Simulation summary

Crystal  Symmetry  Method  Result
Nb<sub>4</sub>Ta<sub>11</sub>B<sub>20</sub>  Immm  r2SCAN  volume-normalized absorption cross section of a small nanosphere in water (400–700 nm) 15 μm²/μm³; volume-normalized absorption cross section of a small nanosphere in water (700–1350 nm) 5.1 μm²/μm³
Cs3BaPb2Br9  P-3m1  r2SCAN+rVV10  calculated direct band gap 3.30 eV; bandgap calculated with spin–orbit coupling (SOC) 2.37 eV